## Mn2IrGe (P4/mmm)
r2SCAN + spin-orbit coupling results
local orbital moment on Mn for spin quantisation along the c axis: 0.032 μ_B
local orbital moment on Ge for spin quantisation along the c axis: 0.006 μ_B
Mn orbital magnetic moment (spin quantization axis along a): 0.048 μ_B
Ge orbital magnetic moment (spin quantization axis along a): 0.006 μ_B

## MnNi4Pt4 (I4/mmm)
r2SCAN + spin-orbit coupling results
local orbital moment on Mn for spin quantisation along the c axis: 0.045 μ_B
local orbital moment on Ni for spin quantisation along the c axis: 0.032 μ_B
local orbital moment on Pt for spin quantisation along the c axis: 0.059 μ_B
Mn orbital magnetic moment (spin quantization axis along [110]): 0.031 μ_B
Ni orbital magnetic moment (spin quantization axis along [110]): 0.017 μ_B
Pt orbital magnetic moment (spin quantization axis along [110]): 0.075 μ_B